First-principles data

[optB88-vdW//r2SCAN+rVV10] amorphous SiO2 with 4.1 OH per 100 Å² of surface, reaction C3H9OSi* + H* → C3H10OSi at a full inhibitor layer of (dimethylamino)trimethylsilane (bound by SiMe3(NMe2) + H* → SiC3H9* + C2H7N; 2.8 per nm²), 1.45 nm² cell (remark: r2SCAN+rVV10 missed its lab check on layers' densities and losses; one patch of a glass that a learned potential made; the slab has a lower form): reaction energy (to the adsorbed products) = 1.36 eV, reaction energy (to the separated products) = 2.21 eV, desorption energy of the gaseous product = 0.84 eV
[ωB97M-V//r2SCAN+rVV10 with a CCSD(T) cluster correction] Si(100)-(2×1):Cl with one Cl per dimer atom, reaction Cl* + SiHCl3 → H* + SiCl4, 1.18 nm² cell (remark: not checked against measurements): reaction energy (from the separated reactants to the adsorbed products) = -0.36 eV, reaction energy (from the separated reactants to the separated products) = 0.00 eV, desorption energy of the gaseous product = 0.36 eV
[r2SCAN+rVV10] amorphous Al2O3 with 7.2 OH per 100 Å² of surface, reaction O-H* + Mo(NtBu)2(NMe2)2 → O-Mo(NtBu)2(NMe2)* + HNMe2 (Mo(NtBu)2(NMe2)2 = bis(tert-butylimido)bis(dimethylamido)molybdenum) at a full inhibitor layer of ethanol (bound by EtOH + OH* → C2H5O* + H2O; 5.4 per nm²), 1.11 nm² cell (remark: not checked against measurements; a surface atom is drawn up, over an unknown barrier; one patch of a glass that a learned potential made; the separated products may be too high; the slab has a lower form): reaction energy (from the separated reactants to the separated products) = 1.22 eV
[r2SCAN+rVV10//rev-vdW-DF2] TiBr4* + H* → TiBr3* + HBr* on Al-terminated Al3Ti(110) (remark: this method puts whole depositions too far uphill; may include the slab's own magnetism; the program warned about an electronic state): reaction energy (each species adsorbed separately) = 1.64 eV
[r2SCAN+rVV10] amorphous HfO2 with 6.7 OH per 100 Å² of surface, reaction O-H* + EtI → O-C2H5* + HI (EtI = iodoethane), 1.19 nm² cell (remark: not checked against measurements; one patch of a glass that a learned potential made): reaction energy (from the separated reactants to the adsorbed products) = -0.16 eV, reaction energy (from the separated reactants to the separated products) = 0.30 eV, desorption energy of the gaseous product = 0.46 eV
[rev-vdW-DF2] decomposition of adsorbed cyclic CH(O)CHCHCHCH to adsorbed cyclopentadienyl and adsorbed atomic oxygen on the (111) surface of iridium (remark: not checked against measurements): reaction energy (each species adsorbed separately) = -0.43 eV
[r2SCAN+rVV10//rev-vdW-DF2] the reaction Co(EtCp)2* → Co(EtCp)* + (EtCp)* on Al/Co-terminated CoAl(110) (remark: this method puts whole depositions too far uphill; the energy of spin polarization is rev-vdW-DF2's; the slab's lower magnetic state isn't used): reaction energy (each species adsorbed separately) = -1.32 eV
[RPBE//rev-vdW-DF2] CH2C(CH2)NCHC(ads) → CH2C(CH2)N(ads) + CHC(ads) on δ-Ni2Si(100) with Ni termination, axes b < a < c (remark: not checked against measurements; the surface itself rearranges): reaction energy (each species adsorbed separately) = -0.05 eV
[r2SCAN+rVV10//rev-vdW-DF2] the reaction Mo(cyclo[CCHCHCHCH])(Cp)* → Mo(Cp)* + cyclo[CCHCHCHCH]* on Mo(110) (remark: this method puts whole depositions too far uphill): reaction energy (each species adsorbed separately) = 0.16 eV
[rev-vdW-DF2] the reaction NH* + O* → OH* + N* on Co(0001) (remark: not checked against measurements): reaction energy (each species adsorbed separately) = 0.37 eV
[r2SCAN+rVV10] clean ruthenium (0001) surface, reaction Hf(MeCp)2Me(OMe) → Hf(MeCp)2(OMe)* + Me* (Hf(MeCp)2Me(OMe) = methoxo(methyl)bis(methylcyclopentadienyl)hafnium) at a full inhibitor layer of bis(dimethylamino)dimethylsilane (bound by SiMe2(NMe2)2 → SiC6H17N2* + ½ H2; 1.9 per nm²), 1.57 nm² cell (remark: not checked against measurements; a product has no bond to the surface, and might desorb; the inhibitors move aside, over an unknown barrier): reaction energy (from the separated reactants to the adsorbed products) = 0.21 eV
[RPBE//rev-vdW-DF2] HI* → H* + I* on Al-terminated Al3Ta(110) (remark: not checked against measurements): reaction energy (each species adsorbed separately) = -1.33 eV
[rev-vdW-DF2 on r2SCAN+rVV10 geometries] Zn2SiO4 in non-crystalline form, reaction Zn-O + H2O → Zn-OH + H-O of one molecule with one Zn-O bond, at one 2.07 Å bond picked as typical, with the attacked Zn bonded to 5 O, and the leaving O to 1 Si and 3 Zn at angles of 96°, 117° and 121° to the bond (remark: the same calculation in r2SCAN+rVV10 missed its lab check on reaction energies; a learned potential made the glass; other bonds change too; the search is unsure in glasses with a metal): reaction energy (from the free gas and the empty glass, negative if favourable) = 0.51 eV
[r2SCAN+rVV10//rev-vdW-DF2] the reaction Rh(EtCp)(chd)* → Rh(cyclo[CH2CHCHCHCHCH])(EtCp)* + H* on Rh(211), chd: 1,3-cyclohexadiene (remark: this method puts whole depositions too far uphill; a bond is so stretched that an adsorbate may be little more than its pieces; the slab's lower magnetic state isn't used): reaction energy (each species adsorbed separately) = -1.86 eV
[optB88-vdW//rev-vdW-DF2] reaction TaNI* + H* → TaN* + HI* on N-terminated ε-TaN(10-11) (remark: this method puts whole depositions too far uphill): reaction energy (each species adsorbed separately) = 2.41 eV
[optB88-vdW//rev-vdW-DF2] dissociation of NH3* into NH2* and H* on the Si-terminated TiSi(210) surface (lattice parameters b < c < a) (remark: not checked against measurements): reaction energy (each species adsorbed separately) = 0.24 eV
[rev-vdW-DF2//r2SCAN+rVV10] clean tungsten (110) surface, reaction [C5H4N]* + Mo(CO)6 → [C5H4N]Mo(CO)5* + CO at a full inhibitor layer of pyridine (bound by pyridine → C5H4N* + ½ H2; 4.7 per nm²), less one molecule per cell,, 1.48 nm² cell (remark: not checked against measurements; other bonds change too): reaction energy (from the separated reactants to the separated products) = -0.85 eV
[rev-vdW-DF2 on r2SCAN+rVV10 geometries] organosilica glass (SiCOH) with Si:CH3 = 3:1 (model composition Si30C10O55H30), reaction Si-O + HF → Si-F + H-O of one molecule with one Si-O bond, at one 1.62 Å bond picked as typical, with the attacked Si bonded to 4 O, and the leaving O to 2 Si at an angle of 132° to the bond (remark: the same calculation in r2SCAN+rVV10 missed its lab check on reaction energies; the glass is a bond-switching model): reaction energy (from the free gas and the empty glass, negative if favourable) = -0.03 eV
[r2SCAN+rVV10//rev-vdW-DF2] TiHNCl* decomposition to TiHCl* + N* on the mixed N–Ti termination of TiN(100) (remark: this method puts whole depositions too far uphill): reaction energy (each species adsorbed separately) = 3.01 eV
[RPBE//rev-vdW-DF2] the reaction HCO* → CH* + O* on Si-terminated IrSi(011) (axes b < a < c) (remark: not checked against measurements): reaction energy (each species adsorbed separately) = 1.14 eV
[HSE06-D3(BJ)//r2SCAN+rVV10] H-covered Si(001)-2×1 with rebonded SB steps, reaction H* + H* → H2(g) (recombinative desorption) at two neighbouring rebonded atoms at a step's foot (Ge-H and Ge-H), 4.73 nm² cell (remark: not checked against measurements): reaction energy (to the separated products) = 1.74 eV, reaction energy (to the adsorbed products, before desorption) = 1.66 eV, desorption energy of the gaseous product = 0.07 eV
[rev-vdW-DF2 on r2SCAN+rVV10 geometries] phosphosilicate glass (PSG) with P:Si = 1:8 (Si32P4O74 model), reaction P=O + H2O → P(OH)-OH of one molecule with one P=O bond, mean over 3 typical bonds (remark: the same calculation in r2SCAN+rVV10 missed its lab check on reaction energies; the glass is a bond-switching model): reaction energy (from the free gas and the empty glass, negative if favourable) = 0.37 eV
[r2SCAN+rVV10] AlN(0001) with every outermost Al atom capped, 75% by NH2 and 25% by NH3, reaction N-H* + Hf(NEtMe)4 → N-Hf(NEtMe)3* + HNEtMe (Hf(NEtMe)4 = tetrakis(ethylmethylamido)hafnium), 1.00 nm² cell (remark: not checked against measurements; the polar slab has an unscreened field): reaction energy (from the separated reactants to the adsorbed products) = -0.18 eV, reaction energy (from the separated reactants to the separated products) = 0.27 eV, reaction energy (from the separated reactants to the separated products, with the surface annealed) = -1.39 eV, desorption energy of the gaseous product = 0.44 eV
[r2SCAN+rVV10//rev-vdW-DF2] CHC* + O* → C2* + OH* step on the (111) surface of Pt (remark: not checked against measurements): reaction energy (each species adsorbed separately) = 0.88 eV